First-principles data

When an orthorhombic V2TeO7(001) slab (space group P212121) is calculated with DFT-r2SCAN, the surface energy is 0.28 J m⁻².
As measured, ZrO2 (cubic, Fm-3m) has a bulk modulus of 239 GPa (film, nanostructure, nanocrystalline, 5-10 nm grains, stabilizer-free, derived from indentation, nanoindentation). When fluorite ZrO2 is calculated with DFT-r2SCAN, the compression modulus is 257 GPa.
We ran DFT-r2SCAN on orthorhombic AcAsS (space group Pnma) and found that its total magnetic moment per atom is 0.00 Bohr magnetons per atom.
We ran r²SCAN+U+rVV10 on the (001) surface of CuSeO4 (space group P-1) and found that its ionization potential (IP) is 8.28 eV.
Experiment gives AlAs (zincblende, F-43m) a bulk modulus of 77 GPa. When tetragonal AlAs (space group P42/mnm) is calculated with DFT-r2SCAN, the compression modulus is 69 GPa.
When a tetragonal Ti2ZnBi3(001) slab (space group P-4m2) (slab: large) is calculated with DFT-r2SCAN, the H adsorption energy (r2SCAN) is -0.21 eV, the adsorption energy of CH3 calculated with the r²SCAN functional is 0.94 eV and the difference in adsorption energy (H minus CH3) at the r2SCAN level is -1.15 eV.
When a monoclinic Hf4Ti2C2N3(10-1) slab (space group C2/m) is calculated with DFT-PBEsol, the surface energy is 1.90 J m⁻².
We ran r²SCAN+rVV10 on cubic Nd3SbTe3 (space group P213) (remark: 4f moments left out) and found that its total magnetic moment per atom is 0.00 Bohr magnetons per atom.
We ran DFT-r2SCAN on schiavinatoite (NbBO4) and found that its total magnetic moment per atom is 0.00 Bohr magnetons per atom.
We ran DFT-r2SCAN on a trigonal Na3LaAs2(01-11) slab (space group P-3m1) (remark: perhaps lowered by a distortion) and found that its surface energy is 0.46 J m⁻².
We ran r²SCAN+rVV10 on monoclinic SmRhO3 (space group P21/m) and found that its density is 8.56 g/cm3 and its E_hull (compound itself excluded from the hull) is 26 meV/atom.
When LiGa3As2S2 (space group P-4m2) is calculated with DFT-r2SCAN, the E_form is -0.79 eV/atom.